First-principles data

Task: estimate the HSE12s result for LaAgMgGa₄ in No. 123.
Answer: density of states within about 0.2 eV of the Fermi level 0.377 states/eV per atom, shear modulus (Hill average) 37.59 GPa, Young's modulus (Hill average) 93.45 GPa, elastic constant C11 103.8 GPa, elastic constant C12 25.91 GPa and elastic constant C13 37.70 GPa

Task: estimate the r²SCAN result for hexagonal close-packed titanium ((101̄0)-plane biaxial strain: +1.2%).
Answer: density of states within about 0.2 eV of the Fermi level 0.967 states/eV per atom, mean Fermi velocity 3.016 10⁵ m/s, energy relative to the unstrained cell 3.348 meV/atom and mean in-plane stress, positive in tension 2.368 GPa